reaction N2H4* → 2 NH2* on Ru(10-15) precovered with 1.8 PhEt per nm², 1.69 nm² cell, PhEt: ethylbenzene by r²SCAN+rVV10//rev-vdW-DF2 (remark: the same calculation in rev-vdW-DF2 missed its lab check on clean surfaces' barriers; the clean surface's cell may differ in width) => coverage-induced shift of the transition-state energy from its clean-surface value, both relative to the gas phase 0.68 eV
H₂O* dissociation into OH* + H* on the Ir(111) surface at an acac coverage of 3.1 nm⁻², 1.61 nm² cell, acac: acetylacetonate by RPBE//rev-vdW-DF2 (remark: the layer has a lower arrangement that the search missed; the barrier may be too high, as the path starts above the reactants' lowest state; counts from the reactant's rearranged layer; the top may be too high, as its layer is in a higher form than the reactant's; the search may have missed a lower arrangement of the layer; the clean surface's cell may differ in width; the top lies below the separated reactants or products) => coverage-induced shift of the transition-state energy from its clean-surface value, both relative to the gas phase -0.14 eV
H loss from adsorbed SiH(CH₃)₃ to give Si(CH₃)₃* and H* on Mo(110) after preadsorption of 2.3 C5H5 per nm², simulation cell of 1.75 nm² in the surface plane by rev-vdW-DF2 (remark: this method missed its lab check on clean surfaces' barriers; the clean surface's value is doubtful; the clean surface's cell may differ in width) => coverage-induced shift of the transition-state energy from its clean-surface value, both relative to the gas phase -0.36 eV